First-principles data

[rev-vdW-DF2] atomic H adsorbed on Si-terminated MnP-type RhSi(011) (axes b < a < c) precovered with 10.1 Si per nm², slab area 1.58 × 10⁻¹⁴ cm² per cell (remark: the surface itself rearranges; the search may have missed a lower arrangement of the layer): shortest H-Si distance (adsorbate H, surface Si) = 1.50 Å